{"compound": "Mg₂Rh₅GaB₂", "space_group": "P4/mbm", "system": "neutral B vacancy defect, boron-rich environment", "method": "r2SCAN", "defect formation energy [eV]": 1.89}
{"compound": "FeB4", "space_group": "Pnnm", "system": "neutral Fe vacancy, Fe-rich", "method": "r2SCAN", "defect formation energy [eV]": 1.28}